{"compound": "orthorhombic Cd1 Sn1 Te2", "space_group": "Cmmm", "system": "+4.5% shear strain between [010] and [001]", "method": "LDA", "remark": "doubtful", "electronic density of states near the Fermi level (within about 0.4 eV) [states/eV per atom]": 0.215}
{"compound": "orthorhombic Hf3 Pb1 Se8", "space_group": "Cmmm", "system": "+1.5% uniaxial strain along [010]", "method": "GGA-PBEsol", "electronic density of states near the Fermi level (within about 0.4 eV) [states/eV per atom]": 0.434, "E_strained − E_unstrained [meV atom⁻¹]": 1.815, "uniaxial stress (tension positive) [GPa]": 1.461}
{"compound": "monoclinic S2 Te2 W1 Zr1", "space_group": "Pm", "system": "+2.4% uniaxial strain along [010]", "method": "r2SCAN+rVV10", "electronic density of states near the Fermi level (within about 0.4 eV) [states/eV per atom]": 0.295}
{"compound": "orthorhombic Pd1 S1 Se1", "space_group": "Pca21", "method": "GGA-PBE", "remark": "doubtful", "electronic density of states near the Fermi level (within about 0.4 eV) [states/eV per atom]": 0.200}
{"compound": "orthorhombic Co1 Cu1 Sb6", "space_group": "Pmn21", "system": "+1.5% uniaxial strain along [010]", "method": "LDA", "electronic density of states near the Fermi level (within about 0.4 eV) [states/eV per atom]": 0.507, "E_strained − E_unstrained [meV atom⁻¹]": 1.109, "uniaxial stress (tension positive) [GPa]": 0.970}
{"compound": "trigonal C1 Mo4 N3 Zr8", "space_group": "P-3m1", "method": "GGA-PBE", "electronic density of states near the Fermi level (within about 0.4 eV) [states/eV per atom]": 0.955}
{"compound": "trigonal ordered W0.5Mo0.5TaS4", "space_group": "P3m1", "system": "-1% biaxial strain in the (0001) plane", "method": "PBE+D3(BJ)", "electronic density of states near the Fermi level (within about 0.4 eV) [states/eV per atom]": 0.314, "E_strained − E_unstrained [meV atom⁻¹]": 3.427, "half-trace of the in-plane stress tensor (compression negative) [GPa]": -2.877}
{"compound": "monoclinic I3 P3 Sb4", "space_group": "Pm", "system": "at 1 GPa", "method": "r²SCAN", "remark": "doubtful", "electronic density of states near the Fermi level (within about 0.4 eV) [states/eV per atom]": 0.226}
{"compound": "orthorhombic Hg1 S1 Te4", "space_group": "Pmmn", "system": "at 3 GPa", "method": "r²SCAN", "remark": "doubtful", "electronic density of states near the Fermi level (within about 0.4 eV) [states/eV per atom]": 0.413}
{"compound": "rock-salt HfN", "space_group": "Fm-3m", "method": "PW91", "electronic density of states near the Fermi level (within about 0.4 eV) [states/eV per atom]": 0.288}
{"compound": "tetragonal Cr1 N1", "space_group": "I4/mmm", "system": "+2.4% biaxial strain in the (100) plane", "method": "GGA-PBEsol", "remark": "doubtful", "electronic density of states near the Fermi level (within about 0.4 eV) [states/eV per atom]": 0.636}
{"compound": "tetragonal Cr1 Sb5 Zr10", "space_group": "I422", "system": "-1% uniaxial strain along [110]", "method": "revPBE", "electronic density of states near the Fermi level (within about 0.4 eV) [states/eV per atom]": 0.875, "E_strained − E_unstrained [meV atom⁻¹]": 1.316, "uniaxial stress (tension positive) [GPa]": -1.876}
{"compound": "Nb2CrMnP2", "space_group": "Pmn21", "system": "+4.5% shear strain between [100] and [010]", "method": "GGA-PBEsol", "electronic density of states near the Fermi level (within about 0.4 eV) [states/eV per atom]": 0.753, "spin polarization near EF [%]": -16.10, "maximum site-projected spin moment [μ_B]": 1.533, "E_strained − E_unstrained [meV atom⁻¹]": 13.20, "shearing stress (τ) [GPa]": 7.144}
{"compound": "orthorhombic C1 W1 Zr1", "space_group": "Ima2", "method": "r2SCAN+rVV10", "electronic density of states near the Fermi level (within about 0.4 eV) [states/eV per atom]": 0.445}
{"compound": "monoclinic Al4 W1", "space_group": "Cm", "system": "-0.5% uniaxial strain along [001]", "method": "r²SCAN", "electronic density of states near the Fermi level (within about 0.4 eV) [states/eV per atom]": 0.258}
{"compound": "hexagonal ordered W0.125Mo0.875N", "space_group": "P-6m2", "system": "-2% uniaxial strain along [1-100]", "method": "r²SCAN", "remark": "doubtful: the average over energy may be far from the value at the Fermi level itself, and can even change the other way", "electronic density of states near the Fermi level (within about 0.4 eV) [states/eV per atom]": 0.356}
{"compound": "orthorhombic Al2 Co1", "space_group": "Fddd", "method": "GGA-PBE", "electronic density of states near the Fermi level (within about 0.4 eV) [states/eV per atom]": 0.621}
{"compound": "orthorhombic Ba2 Cu2 In1 La1 O7", "space_group": "Pmm2", "method": "WC", "remark": "doubtful", "electronic density of states near the Fermi level (within about 0.4 eV) [states/eV per atom]": 0.139}
{"compound": "orthorhombic Au1 Co1 P2 Ti2", "space_group": "Pmn21", "method": "r2SCAN+rVV10", "electronic density of states near the Fermi level (within about 0.4 eV) [states/eV per atom]": 0.676}
{"compound": "TaNbW2", "space_group": "C2/m", "system": "C2/m order with 67% unlike pairs", "method": "GGA-PBE", "electronic density of states near the Fermi level (within about 0.4 eV) [states/eV per atom]": 0.701, "E − E(P2/m ordering) [meV atom⁻¹]": -3.597}
{"compound": "orthorhombic Nb3 O8 W1", "space_group": "Immm", "system": "at 20 GPa", "method": "r2SCAN+rVV10", "electronic density of states near the Fermi level (within about 0.4 eV) [states/eV per atom]": 0.401}
{"compound": "Ti8CN7", "space_group": "Cmmm", "system": "+3% biaxial strain in the (001) plane", "method": "r²SCAN", "electronic density of states near the Fermi level (within about 0.4 eV) [states/eV per atom]": 0.414, "E_strained − E_unstrained [meV atom⁻¹]": 32.08, "half-trace of the in-plane stress tensor (compression negative) [GPa]": 16.81}
{"compound": "W5Mo2N7", "space_group": "P-6m2", "system": "+1.5% shear strain between [0001] and [11-20]", "method": "LDA", "electronic density of states near the Fermi level (within about 0.4 eV) [states/eV per atom]": 0.518}
{"compound": "tetragonal Co1 Fe2 Pd1", "space_group": "P4/mmm", "method": "optB88-vdW", "electronic density of states near the Fermi level (within about 0.4 eV) [states/eV per atom]": 0.881, "spin polarization near EF [%]": -61.09, "maximum site-projected spin moment [μ_B]": 2.869}
{"compound": "monoclinic ordered PdTe0.5Se0.5S", "space_group": "P21", "system": "at 6 GPa", "method": "GGA-PBE", "electronic density of states near the Fermi level (within about 0.4 eV) [states/eV per atom]": 0.546}
{"compound": "monoclinic ordered CoGe0.25Si0.75", "space_group": "P21", "method": "GGA-PBEsol", "electronic density of states near the Fermi level (within about 0.4 eV) [states/eV per atom]": 0.397}
{"compound": "tetragonal ordered Zr0.25Ti0.75Se2", "space_group": "P-4m2", "system": "-1% biaxial strain in the (100) plane", "method": "GFN1-xTB (tight binding)", "electronic density of states near the Fermi level (within about 0.4 eV) [states/eV per atom]": 0.986, "E_strained − E_unstrained [meV atom⁻¹]": 1.526, "half-trace of the in-plane stress tensor (compression negative) [GPa]": -1.035}
{"compound": "rhombohedral Al", "space_group": "R-3m", "method": "GGA-PBEsol", "electronic density of states near the Fermi level (within about 0.4 eV) [states/eV per atom]": 0.250}
{"compound": "trigonal Nb1 Se8 Sn2 W1", "space_group": "P3m1", "system": "at 6 GPa", "method": "LDA", "electronic density of states near the Fermi level (within about 0.4 eV) [states/eV per atom]": 0.432}
{"compound": "tetragonal Al8 Mn4 Sc1", "space_group": "I4/mmm", "method": "r²SCAN", "electronic density of states near the Fermi level (within about 0.4 eV) [states/eV per atom]": 0.545}
{"compound": "monoclinic As8 B5 Sb3", "space_group": "Pm", "system": "on the lattice of Al3B5As8", "method": "revTPSS", "remark": "doubtful", "electronic density of states near the Fermi level (within about 0.4 eV) [states/eV per atom]": 0.262}
{"compound": "monoclinic ordered Sn0.5Si0.5Ge4C", "space_group": "Cm", "system": "-0.8% biaxial strain in the (010) plane", "method": "r2SCAN+rVV10", "electronic density of states near the Fermi level (within about 0.4 eV) [states/eV per atom]": 0.077}